{"formula": "monoclinic SnPtS2Se2", "sg": "Pm, no. 6", "case": "neutral platinum on the sulfur site (PtS) (next to 1 Pt and 2 Sn), 24-atom cell", "xc": "r2SCAN+rVV10", "mean outward shift of the defect site's first shell of neighbours [Å]": -0.135, "largest shift of a host atom [Å]": 0.682}
{"formula": "titanium nitride", "case": "neutral interstitial hydrogen (H_i), 32-atom cell", "xc": "DFT (r2SCAN)", "density of states within about 0.4 eV of the Fermi level [states/eV per atom]": 0.399}
{"formula": "Pt2Mo-type VNi2", "case": "(001) face, 7.5 Å film", "xc": "revPBE", "remark": "doubtful: it includes the strain energy of another functional's geometry", "surface energy [J/m²]": 2.47}
{"formula": "monoclinic InGaO3", "sg": "C2/m, no. 12", "case": "(001) face, 11.8 Å film", "xc": "DFT-PBE", "ionization energy [eV]": 6.58}
{"formula": "Ca3S2Se", "sg": "P-6m2", "case": "(11-20) surface, 6.0 Å film", "xc": "DFT (r2SCAN)", "surface energy [J/m²]": 0.91}
{"formula": "rhombohedral ordered InP0.5Sb0.5", "sg": "R3m, no. 160", "xc": "DFT-PBEsol", "lattice constant a [Å]": 4.373, "lattice constant c [Å]": 21.55, "density [g/cm³]": 5.336, "mean distance to the nearest neighbour [Å]": 2.616, "shortest distance between two atoms [Å]": 2.542}
{"formula": "GeSi3", "sg": "P3m1", "xc": "r2SCAN+rVV10", "computed widest gap near the Fermi level [eV]": 0.539, "computed gap between filled and empty levels [eV]": 0.539}
{"formula": "Au2Ag7In3", "sg": "Amm2", "xc": "DFT-PBEsol", "density [g/cm³]": 11.40, "mean distance to the nearest neighbour [Å]": 2.868, "lattice constant a [Å]": 9.297, "lattice constant b [Å]": 2.981, "lattice constant c [Å]": 15.69, "mean distance from In to its 12 nearest neighbours [Å]": 2.973}
{"formula": "Ga2AlPSb2", "sg": "P3m1", "xc": "DFT-PBEsol", "elastic constant C33 [GPa]": 123.0, "elastic constant C44 [GPa]": 29.17}
{"formula": "HfTi2N2O", "sg": "I4mm", "xc": "DFT (LDA)", "density of states within about 0.2 eV of the Fermi level [states/eV per atom]": 0.466}
{"formula": "InGaSe3", "sg": "R3c", "xc": "DFT (r2SCAN)", "remark": "doubtful", "density of states within about 0.2 eV of the Fermi level [states/eV per atom]": 0.019}
{"formula": "InSbTe3", "case": "lead on the antimony site (PbSb) in a sheet, 25% Pb", "xc": "DFT-PBE", "remark": "doubtful", "density of states within about 0.4 eV of the Fermi level [states/eV per atom]": 0.253}